Computed values

an adlayer of CN on Si-terminated HfSi(210) (axes b < c < a), 1.07 nm² cell by rev-vdW-DF2 (remark: not checked against measurements; the surface itself rearranges) => mean formation energy per adsorbate at 6.5 per nm², referenced to CH4(g), NH3(g) and H2(g) 2.28 eV
F on O's site in amorphous InGaZnO4 (cooled at 3 K/ps), at an O site originally bonded to Ga at 1.84 Å, In at 2.06 Å, In at 2.12 Å, Fermi level at the conduction band minimum, against ½F2 and ½O2 by r2SCAN meta-GGA (remark: a learned potential made the glass; not checked against measurements; one site in one model; in a larger cell the conduction band may take its electrons) => ΔEf (charge -1) 1.21 eV
atomic Cl adsorbate/Cu(111) system by rev-vdW-DF2 (remark: this method missed its lab check) => adsorption energy (negative values indicate binding) -3.38 eV, formation energy with HCl(g) and H2(g) as reference states -1.11 eV
monoclinic (P21/c) HfO2 with Mg on 3.12% of the cation sites and compensating vacancies on 1.56% of the O sites, clamped to the polar phase's (001) plane at +3% biaxial strain, in its own lowest orientation, one quasi-random Hf31MgO63 cell by DFT (PBEsol) (remark: not checked against measurements) => energy relative to the polar o-phase (Pca2_1) film -123.5 meV per formula unit
second transition state in the aqueous cleavage of the Ge-N bond of Ge(OH)3-NH2 (a cluster model of the oxidised surface of a nitride of Ge) by H3PO4, 3 further explicit waters, etchant at 1 mol/L, associative path; at this point: Ge-N breaks by ωB97M-V/SMD//B3LYP-D4 => Wiberg index of the scissile Ge–N bond to the leaving group 0.07, IAO charge on the central Ge atom 1.78 e, q_IAO(leaving N) -0.86 e
gaseous Ba(OH), name: hydroxobarium by ωB97X-D3(BJ) => harmonic normal-mode frequency no. 1 of 4 counted from the lowest 387 cm^-1, harmonic normal-mode frequency no. 2 of 4 counted from the lowest 389 cm^-1, harmonic normal-mode frequency no. 3 of 4 counted from the lowest 512 cm^-1, harmonic normal-mode frequency no. 4 of 4 counted from the lowest 3959 cm^-1
interfacial Ni in the Cu(111)/N-TaN(0001) coincidence interface (N-terminated TaN, WC structure type), one impurity atom per 0.66 nm², near-coincidence match of 4:3 surface cells, in-plane rotation 30°, misfit accommodated by straining TaN -0.6% and -0.6% by RPBE (remark: not checked against measurements; an idealized interface, with no sites tried inside the TaN) => impurity segregation energy from substitutional solution in bulk copper, energetically most favourable site (negative if bound) -0.10 eV
the reaction AlHBr* → AlH* + Br* on Al-terminated Al3Ti(110) by RPBE//rev-vdW-DF2 (remark: this method puts whole depositions too far uphill) => ΔE of reaction with adsorbates at infinite separation 0.29 eV
Ge-substituted Pbca Hf0.5Zr0.5O2 (antipolar orthorhombic), Ge/(all cations) = 9.38%, zero stress, one Zr15Hf14Ge3O64 special quasirandom structure (SQS) by r2SCAN+rVV10 => mean qB(Ge) 2.50 e, mean qB(Hf) 2.73 e, mean qB(Zr) 2.69 e, mean qB(O) -1.34 e
amorphous SiO2 with 4.1 OH per nm², reaction O-H* + WCl5 → O-WCl4* + HCl at a full inhibitor layer of (dimethylamino)trimethylsilane (bound by SiMe3(NMe2) + H* → SiC3H9* + C2H7N; 2.8 per nm²), 1.45 nm² cell, gas at 10 Pa by transition-state theory on optB88-vdW//r2SCAN+rVV10 (remark: not checked against measurements; one patch of a glass that a learned potential made; the slab has a lower form; with estimated vibrations) => log10 of the forward rate constant from the adsorbed state (s⁻¹) at 400 °C -3.8
Sn substituting for one Si atom 4.2 Å beneath the Ru/Si-terminated (110) surface of CsCl-type RuSi by r2SCAN+rVV10 on rescaled rev-vdW-DF2 geometries (remark: the same calculation in rev-vdW-DF2 missed its lab check on pure metals) => Sn-for-Si substitution energy vs. α-Sn(s) and Si(s) 2.31 eV
AuBa in #62, r2SCAN-optimized geometry with lattice parameters b < c < a by r2SCAN with spin–orbit coupling => ⟨vF⟩ 3.78 ×10⁵ m/s
gaseous BeMe2, name: dimethylberyllium by ωB97X-D3(BJ) => energy of zero-point vibrations 1.960 eV
gaseous NbFCl, name: chlorofluoroniobium by ωB97M-V//ωB97X-D3(BJ) => spin multiplicity of the ground state 4
single oxygen vacancy with 2 extra F near the amorphous SiO2/amorphous InGaZnO4 heterointerface (model 2), 0.4 Å into the a-SiO2 from interface 1 by HSE06 hybrid DFT (remark: one site in one model; includes a wider rearrangement of the stack; not checked against measurements) => total energy gain from adding 2 free F atoms, charge state 0 throughout 9.43 eV, energy released on binding 2 free F atoms, for EF = E_VBM of amorphous InGaZnO4 6.33 eV, binding energy of 2 F relative to free atoms (positive = bound), with the Fermi level at midgap of amorphous InGaZnO4 8.95 eV, total detachment energy of 2 F to free atoms, Fermi level at the conduction band edge of amorphous InGaZnO4 9.43 eV
gaseous WOS⁻, quartet, anion of: oxosulfidotungsten by ωB97M-V//ωB97X-D3(BJ) (remark: the doublet is spin-contaminated, so the true gap may differ much) => electronic spin-state splitting E_doublet − E_quartet 0.15 eV
dissociative electron attachment to gas-phase RhO(OH) producing RhO⁻ and OH by B2GP-PLYP-D3(BJ)//ωB97X-D3(BJ) (remark: not checked against measurements) => thermochemical threshold at 0 K 1.61 eV
freestanding (101)-oriented HfO2 thin film 8 cation layers thick, cut from the ferroelectric orthorhombic Pca2_1 phase, polarized along c, with NH2⁻ and H⁺ bound to the positive and negative surfaces respectively, each at a coverage of 1 per 36 Å² by r2SCAN+rVV10 (remark: not checked against measurements) => ⟨q_Bader⟩ of cations in cation layer 1 (numbered from the surface that P points to) 2.59 e, ⟨q_Bader⟩ of cations in cation layer 2 (numbered from the surface that P points to) 2.64 e, ⟨q_Bader⟩ of cations in cation layer 3 (numbered from the surface that P points to) 2.67 e, ⟨q_Bader⟩ of cations in cation layer 4 (numbered from the surface that P points to) 2.66 e, ⟨q_Bader⟩ of cations in cation layer 5 (numbered from the surface that P points to) 2.66 e, ⟨q_Bader⟩ of cations in cation layer 6 (numbered from the surface that P points to) 2.66 e
free-standing (100) slab of monoclinic (P21/c) Hf0.5Zr0.5O2 with 6 cation layers, alternating Hf and Zr planes, +3% biaxial strain, clean surfaces by LDA on r2SCAN+rVV10 geometries (remark: not checked against measurements) => surface energy (mean of both faces, relative to the equally strained crystal) 1.79 J/m², energy with respect to strain-free monoclinic bulk (P21/c) 654.2 meV per cation, E_bulk(parent crystal, same strain) − E_bulk(monoclinic P21/c, unstrained) 111.8 meV per cation, abs. face-to-face vacuum-level offset 0.00 eV
α-quartz GeO2 in P3121, B on Ge's site, charge 0, spin 1/2, about C1 symmetry, nucleus: Ge with 4 O at 1.73 to 1.78 Å, 1.78 Å from the atom with the most spin by r2SCAN on HSE06 geometries (remark: the isotropic part lacks core polarization) => isotropic ⁷³Ge hyperfine constant 24.1 MHz, uniaxial part (A∥ − A_iso)/2 of the Ge-73 hyperfine tensor 0.50 MHz
bare tungsten(110), reaction Ru(EtCp)2 → C14H17Ru* + H* (by C-H scission; Ru(EtCp)2 = bis(ethylcyclopentadienyl)ruthenium) at a full inhibitor layer of acetylacetone (enol) (bound by Hacac → C5H7O2* + ½ H2; 2.7 per nm²), less one molecule per cell,, in-plane cell area 1.48 nm², pressure of the gas 10 Pa by transition-state theory on rev-vdW-DF2//r2SCAN+rVV10 (remark: not checked against measurements; a spectator ligand has slipped on or left its metal; assumes that the H is carried off; with estimated vibrations) => log10 of net reaction events per site per second at 150 °C, disregarding competing reactions 4.2, log10 of net reaction events per site per second at 250 °C, disregarding competing reactions 4.1, log10 of net reaction events per site per second at 350 °C, disregarding competing reactions 4.1
ScSi in #63, Sc(i) by DFT (PBEsol) (remark: not checked against measurements) => effective E_f of the defect in stoichiometric material at 300 °C 5.45 eV
Ge, F(i), charge state -1 by HSE06 hybrid DFT => d_F–Ge (4 nearest Ge) 2.42 Å, harmonic fluorine–germanium stretch constant for the 4 closest germanium atoms -0.3 eV/Å², F–Ge distance (5th to 10th nearest Ge atoms) 2.86 Å, radial spring constant between fluorine and the 5th to 10th closest germanium atoms 0.7 eV/Å²
the reaction CH2CHCO* → CHCHCO* + H* on Rh(111) by harmonic transition-state theory on RPBE//rev-vdW-DF2 => log10 kf(200 °C) in s⁻¹ 7.4, log10 kf(300 °C) in s⁻¹ 8.4, log10 kf(400 °C) in s⁻¹ 9.1, log10(k_rev/s⁻¹) at 300 °C, per site at unit coverages 8.2
MoO(OH)I2* + H* → MoOI2* + H2O* on Mo(110) by harmonic transition-state theory on r2SCAN+rVV10//rev-vdW-DF2 (remark: the same calculation in rev-vdW-DF2 missed its lab check on barriers; only an estimate, as no saddle converged; further bonds break past the saddle) => log₁₀(k1/s⁻¹), forward step, per site with θ = 1 for each adsorbed reactant, T = 200 °C -3.8, log₁₀(k1/s⁻¹), forward step, per site with θ = 1 for each adsorbed reactant, T = 300 °C -0.8, log₁₀(k1/s⁻¹), forward step, per site with θ = 1 for each adsorbed reactant, T = 400 °C 1.3, log10(k_rev/s⁻¹) at 300 °C, per site at unit coverages 10.2
otherwise H-covered Si(110), band of the antisymmetric Si-Cl stretch of Cl bonded to Si (2 modes per cell) at the reacting site after the step SiHCl3(g) → SiCl3* + H* (at two bonded surface atoms (bare Si and bare Si)), 1.3 nm² cell by r2SCAN+rVV10 (remark: the product may have lower forms) => mean length of the bonds involved in the stretch 2.050 Å, Cartesian interatomic force constant along the bond 14.3 eV/Å²
NEt3 adsorbed on amorphous Si2N2O with 1.7 NH2, 3.4 OH and 3.4 NH per nm², coverage 0.85 per nm², intact by RPBE-D3//r2SCAN+rVV10 (remark: not checked against measurements; one small patch, and a learned potential made the glass; the surface is metastable, as it has a lower form) => E_ads (negative for stable adsorption) -0.86 eV
oxidative attack of aqueous H2O2, together with HCl, on the Ge–Si bond of the SiGe model cluster GeH2(SiH3)-SiH3, one-step oxidation mechanism, with 3 additional explicit waters, etchant as a preformed complex at 1 M by PBE0-D3(BJ)/SMD//B3LYP-D4 (remark: this method missed its lab check; the change with temperature is unreliable; ωB97M-V's barriers for Ge and SiGe are far above those from measured etch rates) => log10 of the Eyring rate constant per bond (s⁻¹) at 80 °C and 1 M preassociated etchant -6.8
B2 AlRu in #221, vanadium replacing Al by RPBE (remark: not checked against measurements) => triply degenerate eigenvalue of the elastic dipole tensor (> 0 for dilatation of the crystal) -0.3 eV
NiLa in #63, r2SCAN-relaxed structure, a < c < b by HSE06 + Boltzmann transport with a constant mean free path (remark: the same calculation in r2SCAN missed its lab check; so anisotropic that a polycrystal's value can lie far from the mean) => 295 K Hall concentration (unsigned, from the mean Hall coefficient) 5.95 ×10²² cm⁻³, Hall mobility μH at 295 K per nanometer of mean free path 0.855 cm²/(V s)
gas-phase reaction B(NEt2)3 → B(NEt2)2 + NEt2 by PBE0-D3(BJ) => interatomic distance from boron to the nitrogen atom of the leaving ligand in the reactant 1.439 Å, total WMBO to the leaving ligand 1.12, relaxed bond force constant k_relaxed for the bond that dissociates 517 N/m, atoms-in-molecules (AIM) charge on the leaving ligand in the reactant -0.75 e, electronic dissociation energy with fragments kept at their geometries in the reactant 483 kJ/mol
one Cr adatom on free-standing monolayer 1H-MoS2 carrying a columnar O double substitution of S by rev-vdW-DF2 on r2SCAN+rVV10 geometries (remark: the same calculation in r2SCAN+rVV10 missed its lab check; the path crosses beside the opening) => transition-state energy for penetration relative to the free atom 0.49 eV, transition-state energy for passing through the sheet, relative to an adatom on the pristine sheet 1.87 eV